First-principles data

Formula & System & Theory & Remark & Dissociation energy into 2 separate interstitial H atoms 4.1 Å into amorphous Al$_2$O$_3$ (positive if bound), Fermi level at the valence band maximum of amorphous InGa$_3$Zn$_2$O$_8$ [eV] & Binding energy relative to 2 separated H interstitials 4.1 Å deep in amorphous Al$_2$O$_3$ (positive for binding), with the Fermi level at the a-InGa$_3$Zn$_2$O$_8$ CBM [eV] \\
\hline
O vacancy with 2 added H atoms near the amorphous Al$_2$O$_3$/amorphous InGa$_3$Zn$_2$O$_8$ interface & 0.7 Å into the a-Al$_2$O$_3$ from interface 1 & DFT-HSE06 & one site in one model; a lower structure may be missing; the passivant doesn't stay bonded at the defect; includes a wider rearrangement of the stack; an unsure charge correction; not checked against measurements & 0.67 & 0.67 \\